Simulation summary

A neutral hydrogen vacancy (1-fold site) in BaTiTe2H2 (Pmm2) (under +0.75% of biaxial strain in the (100) plane (on the ordered crystal's own axes), 24-atom cell, from the pure elements) was studied in PBE, where its formation energy equals 0.21 eV.
Within PBE+D3(BJ), In3GaSe4 (Pm) is found to have an average volume per atom of 28.0 Å³ per atom.
The (10-10) face of MgZn2-type ZrRu2 (4.4 Å film) was studied in r²SCAN, where its vacuum work function equals 3.77 eV.
Within WC, a neutral silicon vacancy in Ge3Si3N8 (R3) (28-atom cell) is found to have a total spin moment per cell of 4 μ_B and a largest local magnetic moment (spin contribution) of 0.702 μ_B.
Within PBE, neutral ruthenium on the copper site in RuCuAl (Fmmm) (24-atom cell) is found to have a density of states N(E) averaged over approximately E_F ± 0.4 eV of 0.607 states/eV per atom.
HfNi4AsP (Cmmm) was studied in PBEsol, where its density of states N(E) averaged over approximately E_F ± 0.4 eV equals 0.678 states/eV per atom and its mixing enthalpy with respect to P42/mnm HfNi4As2 and P42/mnm HfNi4P2 equals 4.803 meV atom⁻¹.
The (100) face of IrPtGe2 (Pmn21) (3.6 Å film) was studied in LDA, where its specific surface energy equals 1.37 J/m².
InB2Al3P6 (Cm) was studied in PBEsol, where its effective mass of electrons equals 0.35 mₑ.